Computed values

## InAlSeTe [P3m1]
r2SCAN results
calculated maximum gap around the Fermi energy: 0.795 eV
calculated HOMO-LUMO gap: 0.795 eV

## Sn$_5$Si$_2$Ge [I$\bar{4}$2m]
PET-MAD-S 1.6 (machine-learned potential) results
modulus of rigidity (Hill average): 25.12 GPa
VRH Young's modulus: 64.63 GPa
highest Gamma-point phonon wavenumber of the calculated cell: 317.1 cm-1
enthalpy of mixing ΔH$_{mix}$ from the P$\bar{4}$m2 end members SiGe$_3$ and Sn$_3$Si: 9.451 meV per atom
polycrystalline Poisson's ratio ν (Hill average): 0.286
hardness (Vickers, empirical estimate): 3.793 GPa

## Zr$_3$Se$_2$S$_4$ [P$\bar{1}$]
r2SCAN+D3(BJ) results
calculated energy gap: 0.9 eV

## hexagonal SnTi$_3$(0001), 4.7 Å film
LDA results
average DOS within approximately ±0.2 eV of the Fermi level: 1.952 states/eV per atom